Q: What does r2SCAN give for Sc3BiAs in Pnma?
A: The equilibrium crystal shape (ECS) flatness is 1.06, the percentage of total facet area from the dominant form in the equilibrium morphology is 26 %, the weighted surface energy of the Wulff shape is 0.89 J m⁻² and the formation energy ΔEf for a 5 nm crystallite is -0.823 eV atom⁻¹.

Q: What does r2SCAN give for TlCa2Mo2ReO12 in P2/c?
A: The equilibrium crystal shape (ECS) flatness is 3.32, the percentage of total facet area from the dominant form in the equilibrium morphology is 66 % and the weighted surface energy of the Wulff shape is 0.23 J m⁻².

Q: What does r2SCAN give for Zr4Si4As2SeS in P4mm?
A: The equilibrium crystal shape (ECS) flatness is 2.94, the percentage of total facet area from the dominant form in the equilibrium morphology is 60 %, the weighted surface energy of the Wulff shape is 0.75 J m⁻², the formation energy ΔEf for a 5 nm crystallite is -0.889 eV atom⁻¹ and the equilibrium morphology sphericity is 0.73.

Q: What does r2SCAN give for Bi4GeS8 in F-43m?
A: The equilibrium crystal shape (ECS) flatness is 1, the crystal elongation from the Wulff construction is 1 and the formation energy ΔEf for a 5 nm crystallite is -0.344 eV atom⁻¹.

Q: What does r2SCAN give for Ba4Al6O13 in R32?
A: The equilibrium crystal shape (ECS) flatness is 1.86 and the formation energy ΔEf for a 5 nm crystallite is -3.147 eV atom⁻¹.

Q: What does r2SCAN give for TlBO2 in R-3?
A: The equilibrium crystal shape (ECS) flatness is 2.01, the crystal elongation from the Wulff construction is 1 and the formation energy ΔEf for a 5 nm crystallite is -1.921 eV atom⁻¹.

Task: estimate the r2SCAN result for Sc10C3O8 in P-1.
Answer: equilibrium crystal shape (ECS) flatness 1.06, percentage of total facet area from the dominant form in the equilibrium morphology 30 %, weighted surface energy of the Wulff shape 1.25 J m⁻², formation energy ΔEf for a 5 nm crystallite -2.629 eV atom⁻¹ and equilibrium morphology sphericity 0.84

Task: estimate the r2SCAN result for ZrTaSi2PS in P4/nmm.
Answer: equilibrium crystal shape (ECS) flatness 2.58, percentage of total facet area from the dominant form in the equilibrium morphology 53 %, weighted surface energy of the Wulff shape 1.00 J m⁻², formation energy ΔEf for a 5 nm crystallite -0.789 eV atom⁻¹ and equilibrium morphology sphericity 0.79